Computed values

With r2SCAN meta-GGA, we obtain for a sheet of ZrNCl (+1.2% biaxial strain in its plane) an electron affinity of 4.7 eV.

With DFT (PBEsol), we obtain for ordered ScIn₀.₅Ga₀.₅O₃ [R3, rhombohedral] (-2.4% equibiaxial strain in (0001)) (remark: doubtful) an energy relative to the unstrained cell of 15.29 meV/atom.

With DFT (PBE), we obtain for cubic perovskite CsPbBr₃ a theoretical band gap of 1.8 eV.

Calculations on ordered Hf₀.₅Zr₀.₂₅Ti₀.₂₅N [P2/m, monoclinic] (+1% equibiaxial strain in (001)) with DFT (PBEsol) yield a longest distance from Hf to its first shell of neighbours of 2.256 Å and a strain normal to the (001) plane of -0.837 %.